Task: estimate the r2SCAN meta-GGA result for cubic ZrRh3B (zirconium rhodium boride) in Pm-3m.
Answer: ε2 at 0.5 eV excluding the intraband (Drude) term 8.9, ε2 at 0.75 eV excluding the intraband (Drude) term 17, ε2 at 1 eV excluding the intraband (Drude) term 27, ε2 at 1.25 eV excluding the intraband (Drude) term 42, ε2 at 1.5 eV excluding the intraband (Drude) term 33 and ε2 at 2 eV excluding the intraband (Drude) term 16

Task: estimate the r2SCAN meta-GGA result for orthorhombic intermetallic La2Pd4Al3 in Cmce.
Answer: absorption cross section per particle volume (C_abs/V) for a small sphere immersed in water, 400 to 700 nm 19 μm²/μm³ and absorption cross section per particle volume (C_abs/V) for a small sphere immersed in water, 700 to 1350 nm 5.5 μm²/μm³

Task: estimate the r2SCAN+U result for triclinic Ba2 Ca1 Co8 O14 Y1 in P1.
Answer: bandgap pressure coefficient αP -16.1 meV/GPa, calculated change in band gap per unit volumetric strain 1.83 eV, calculated rate of change of the minimum vertical gap with the natural logarithm of volume 1.80 eV, fractional change in magnetic moment per fractional change in volume 0.17 and K 113 GPa

Task: estimate the r2SCAN+rVV10 result for monoclinic RbLiSnSe3 (rubidium lithium tin selenide) in P2_1/m.
Answer: calculated band gap 1.1 eV

Task: estimate the r2SCAN+rVV10 result for C14H11Cl2NO in Cc.
Answer: convex hull distance ΔE_hull 236 meV atom⁻¹, cohesive energy per atom 5.08 eV atom⁻¹ and theoretical density 1.54 g/cm^3

Q: What does r2SCAN + SOC give for orthorhombic Ca2HfS4 (calcium hafnium sulfide) in Pbam?
A: The magnitude of the valence-band spin splitting is 0.00 meV, the valence-band spin-splitting strength αv is 0.00 eV Å, the conduction-band spin splitting is 0.00 meV and the conduction-band spin-splitting coefficient α is 0.00 eV Å.

Task: estimate the r2SCAN meta-GGA result for tetragonal Fe2 Ga2 Ir1 Ru1 Ti2 in P-4m2.
Answer: shortest Ti–Fe distance 2.56 Å, shortest Ti–Ru distance 2.56 Å, shortest Fe–Ga distance 2.57 Å and shortest Ir–Ga distance 2.60 Å

Task: estimate the r2SCAN meta-GGA result for Mg3As2 in P42/nmc.
Answer: avg. Bader charge (Mg) 1.60 e and avg. Bader charge (As) -2.41 e

Task: estimate the r2SCAN meta-GGA result for tetragonal intermetallic CuAu6Ga in I4/mmm.
Answer: resistivity × MFP, worst axis 14.0 ×10⁻¹⁶ Ω m²

Task: estimate the r2SCAN meta-GGA result for orthorhombic Cu1 In1 S1 Se2 Ti1 in Cmcm.
Answer: L* value 70, CIE 1976 a* coordinate 4, b* 5 and CIELAB chroma C* 6

Task: estimate the r2SCAN meta-GGA result for monoclinic TbCuSnS3 (terbium copper tin sulfide) in P2_1/m (remark: 4f levels left out).
Answer: convex hull distance ΔE_hull 31 meV atom⁻¹, theoretical density 5.46 g/cm^3 and SOC-corrected formation energy -1.204 eV atom⁻¹

Q: What does HSE06 hybrid DFT give for Mg3MnN3 in Cmcm?
A: The calculated band gap is 1.7 eV.